First-principles data

Compound; Space group; Case; Method; Remark; Result
an extra Mg atom in phosphosilicate glass with one P to eight Si; -; charge +2, mean over cells' lowest sites; DFT-r2SCAN; "this method missed its lab check; the glass is a bond-switching model"; separation of the magnesium atom from its closest neighbor 1.93 Å
gallium monoarsenide (GaAs); F-43m; Mg substituting for Ga at the Ga-core Lomer edge dislocation, Burgers vector 1/2⟨110⟩, line along ⟨110⟩, glide plane (001), core structure: 5/7 ring, one defect per 16.0 Å of line; DFT-r2SCAN; the crystal between the cell's cores is strongly sheared; "shortest interatomic distance from Mg in the bulk crystal (charge state -1) 2.54 Å; Löwdin atomic charge on Mg in the bulk (q = -1) 1.43 e"
interstitial Mg in organosilicate glass (SiCOH), CH3/Si = 1/3; -; charge state q = +1, lowest-energy site per supercell, averaged over supercells; DFT-r2SCAN; "this method missed its lab check; the glass is a bond-switching model"; separation of the magnesium atom from its closest neighbor 2.11 Å
additional magnesium atom in the amorphous SiO2 matrix; -; charge state q = +1, lowest-energy site per supercell, averaged over supercells; DFT-r2SCAN; "this method missed its lab check; a learned potential made the glass"; separation of the magnesium atom from its closest neighbor 1.84 Å
Al; Fm-3m; Mg on Al's site at the 1/2⟨110⟩ edge dislocation, Burgers vector 1/2⟨110⟩, line along ⟨112⟩, glide plane (111), one defect per 9.8 Å of line; DFT-PBEsol; -; "bulk value of the shortest Mg bond length 2.87 Å; Löwdin partial charge of Mg in bulk material 1.48 e"
aluminium nitride (AlN); P63mc; Al-site Mg at a c-type TSD, b = [0001], line direction [0001], lowest-energy core found, one defect every 10.0 Å along the line; DFT-r2SCAN; -; "Mg nearest-neighbour distance at the dislocation core (q = -1) 2.21 Å; Loewdin partial charge of the magnesium atom at the dislocation core, for overall defect charge -1 1.65 e; distance from the dislocation core center to the most stable site, q = -1 1.9 Å; excess Voronoi volume of its most stable site in the clean dislocation core, for charge state -1 18.8 %"
copper (Cu); Fm-3m; Mg solute substituting for Cu at the edge dislocation with Burgers vector 1/2⟨110⟩, slip vector 1/2⟨110⟩ on (111), line sense along ⟨112⟩, one defect per 8.7 Å of dislocation length; DFT-PBEsol; -; "bulk value of the shortest Mg bond length 2.57 Å; Löwdin partial charge of Mg in bulk material 0.94 e"
extra Mg atom in hydrogenated amorphous silicon carbide (SiC:H) with 42% H; -; charge state q = 0, lowest-energy site per supercell, averaged over supercells; DFT-r2SCAN; "this method missed its lab check; the glass is a bond-switching model"; separation of the magnesium atom from its closest neighbor 1.76 Å
an extra Mg atom in silicon-rich hydrogenated amorphous silicon nitride (SiN:H) with 13% H; -; charge +2, mean over cells' lowest sites; DFT-r2SCAN; "this method missed its lab check; the glass is a bond-switching model"; separation of the magnesium atom from its closest neighbor 1.99 Å
gallium mononitride (GaN); P63mc; Ga-site Mg at a c-type TSD, b = [0001], line direction [0001], lowest-energy core found, one defect every 10.4 Å along the line; DFT-r2SCAN; -; "shortest interatomic distance from Mg in the bulk crystal (charge state -1) 2.04 Å; Löwdin atomic charge on Mg in the bulk (q = -1) 1.64 e"
Mo; Im-3m; Mg on Mo's site at the 1/2⟨111⟩ screw dislocation, Burgers vector 1/2⟨111⟩, line along ⟨111⟩, one defect per 8.1 Å of line; DFT-PBEsol; -; "bulk value of the shortest Mg bond length 2.76 Å; Löwdin partial charge of Mg in bulk material 1.17 e"
additional Mg atom in porous low-k organosilicate (SiCOH) containing two CH3 groups for every three Si; -; charge state q = 0, lowest-energy site per supercell, averaged over supercells; DFT-r2SCAN; "this method missed its lab check; the glass is a bond-switching model"; separation of the magnesium atom from its closest neighbor 1.78 Å